Calculations on one adsorbed Mg atom on an Os(0001) substrate with r2SCAN+rVV10 yield a shortest adatom–Os bond length at the saddle point of the hop with the lowest activation energy of 2.61 Å, a Δz from the clean surface's topmost atom, at the saddle point of the hop with the lowest activation energy of 2.18 Å, a Bader charge at the transition state of the lowest-barrier hop of 1.32 e and an absolute Hirshfeld spin moment of the adatom at the saddle point of the easiest hop of 0.00 Bohr magnetons.
Calculations on the reaction Si-H* + Ge(NMe2)4 → Si-Ge(NMe2)3* + HNMe2 (ligand exchange on a hydrogen-ended surface) on Si(100)-2×1 fully terminated by H–Si–Si–H dimers (1.18 nm² cell) with r2SCAN+rVV10 yield a ΔZPE‡ relative to the adsorbed pre-reaction complex of 0.13 eV, a ΔZPE‡ relative to the separated reactants of 0.14 eV, a ZPE contribution to the adsorption energy of the intact reactant of 0.01 eV and a vibrational zero-point energy of the separated products relative to the separated reactants of 0.08 eV.
With PBEsol ΔSCF on r2SCAN+rVV10 geometries, we obtain for an F atom (bonded to 2 Mo of the surface) of reacted ClF3 (split into Cl (on Mo) and 3 × F (on Mo)) on Mo(110) with half a monolayer of O adsorbed at three-fold hollows in a (2×1) pattern (coverage 0.89 per nm²) (remark: its lab check passed, but had no case like this; other products may be lower) an EB(F 1s) (EF = 0, calibrated to one experimental line) of 684.24 eV.
With dielectric-dependent range-separated hybrid r2SCAN, we obtain for atomic fluorine adsorbed on suspended monolayer 2H-WSe2 subjected to 2% equibiaxial tension a highest stable charge state of 1 e and a lower end of the range of stable charges of -1 e.
Calculations on N-on-O substitutional defect near the amorphous HfO2/amorphous SiO2 heterointerface (1.3 Å into the amorphous HfO2 from interface 1, at a site bonded to 3 Hf) with HSE06 (remark: one site in one model; this method missed its lab check) yield an A_iso(14N) of the atom with the highest spin population, q = +3 of 17.2 MHz.
With HSE06, we obtain for a substitutional Sc impurity at the Si site (Sc_Si) in sinoite (disilicon dinitride oxide) (in its lowest form at each charge) (remark: the supercell may bias an open shell's anisotropy; not checked against measurements) a lowest eigenvalue of the elastic dipole tensor in charge state +1, with the Fermi level at the VBM (positive for lattice expansion) of 1.9 eV, an intermediate principal component of the defect elastic dipole in charge state +1, Fermi energy at the valence-band maximum, positive for a defect that expands the host of 12.9 eV and a maximum principal elastic dipole, charge +1, EF − E_VBM = 0 (positive for expansion) of 14.2 eV.
Calculations on an O atom (bonded to 2 In, 1 Ga and 1 Zn; 3.06 Å from the defect) at interstitial H (charge -1; as a hydroxyl; nearest metals Ga at 2.5 Å, In at 2.7 Å, In at 3.0 Å, Ga at 3.1 Å and Zn at 3.1 Å) in a-In–Ga–Zn–O with cation ratio In:Ga:Zn = 1:2:1 with HSE06 on r2SCAN geometries (remark: such values missed their lab check; a learned potential made the glass; it may ionize in a larger cell; metals trap two of the electrons, and in HSE06 such forms are almost never as stable as charge +1) yield an oxygen-17 quadrupolar coupling C_Q of -2.05 MHz.
Calculations on a surface Ti atom (bonded to 5 N, and to N of the adsorbate; 0.1 Å below the adsorbate-free surface's top heavy atom; one of 2 alike) beside the adsorbed product of the step SiH2(NEt2)2 → SiH2(NEt2)* + NEt2* on clean TiN(100) (coverage 0.86 per nm²) with PBEsol ΔSCF on r2SCAN+rVV10 geometries (remark: its lab check passed, but had no case like this; the program warned about the relaxation's electronic state; the product may have lower forms) yield a XPS chemical shift of Ti 2p3/2 from the substrate component of 0.03 eV.